Task: estimate the HSE06 result for a Si vacancy near the interface of SiO2 on Si0.75Ge0.25(001) strained to Si (5.0 Å into the Si0.75Ge0.25 from interface 1, at a site bonded to 1 Ge + 3 Si) (remark: one site in one model).
Answer: net spin moment, q = -2 0.00 μB and d$_{min}$(Si–Si) across the vacancy, q = -2 2.47 Å

Task: estimate the HSE06 result for In_Hf point defect close to the interface of amorphous HfO$_2$ on amorphous InGa$_3$Zn$_2$O$_8$ (2.2 Å into the amorphous HfO2 from interface 2, at a site bonded to 6 O) (remark: one site in one model).
Answer: net spin moment, q = 0 1 μB, minimum bond length at the In atom (In–O bond), charge state 0 2.020 Å, IAO-based partial atomic charge on In at total charge 0 1.21 e and largest atomic Hirshfeld spin population, on O, charge state 0 0.60 μB

Q: What does HSE06 give for an N vacancy near the interface of SiO2 on Si3N4 (model 2) (6.3 Å into the amorphous Si3N4 from interface 2, at a site bonded to 3 Si) (remark: one site in one model)?
A: The net spin moment, q = -1 is 0.00 μB and the d$_{min}$(Si–Si) across the vacancy, q = -1 is 2.61 Å.

Task: estimate the HSE06 result for an O vacancy with one extra H atom near the interface between (001)-oriented bixbyite In$_2$O$_3$ and an amorphous Al$_2$O$_3$ overlayer (0.0 Å into the amorphous Al2O3 from interface 2) (remark: one site in one model; the passivant doesn't stay bonded at the defect; its depth differs with its charge).
Answer: net spin moment, q = +1 0.00 μB, minimum bond length at the H atom (H–O bond), charge state +1 0.993 Å and IAO-based partial atomic charge on H at total charge +1 0.38 e